| Compound | Symmetry | Case | measured | Method | Remark | Result |
|---|---|---|---|---|---|---|
| γ-O8P2Zn3 | - | - | O8P2Zn3 (phase not stated): formation enthalpy -2899.5 kJ/mol (298 K) | PBE+D3(BJ) | doubtful: it includes the strain energy of another functional's geometry | formation energy -1.88 eV/atom |
| Ge9Sn | Imm2, no. 44 | - | - | PBE+D3 | - | lowest optical phonon at the zone centre (negative if imaginary) 53.12 cm⁻¹ |
| baddeleyite-type hafnia | - | - | band gap 5.8 eV (monoclinic) | PBE0@PBE | - | calculated band gap 6.59 eV |
| BrCl3Na4 | P4/mmm, no. 123 | - | - | DFT (PBEsol) | - | volume 21.5 Å³/atom |
| Bi2Co3S2 | C2/m, no. 12 | - | - | DFT (PBEsol) | - | density of states within about 0.4 eV of the Fermi level 0.710 states/eV per atom; spin polarisation near the Fermi level -9.16 %; largest spin moment on one atom 0.342 μB |
| SnCdSeTe | Pmm2 | - | - | GLLB-SC | - | electron effective mass 0.31 m_e |
| In3NP2 | P3m1 | - | - | DFT (r2SCAN) | - | volume 22.2 Å³/atom |
| GeO8Si3 | Pmmm, no. 47 | +2.25% shear strain between [001] and [100] | - | DFT (PBEsol) | - | energy relative to the unstrained cell 2.547 meV/atom; shear stress 4.390 GPa |